First-principles data

compound & symmetry & case & theory & result \\
\hline
tetragonal HfRh4Ga3 & P4/mmm, #123 & neutral antisite Rh on the Ga sublattice (RhGa) (site 1 of 3), 32-atom cell, from the pure elements & r²SCAN+SOC & formation energy 2.1 eV \\
tetragonal MnAu5In & P4/mmm, #123 & - & r2SCAN & V/N 19 Å³ per atom \\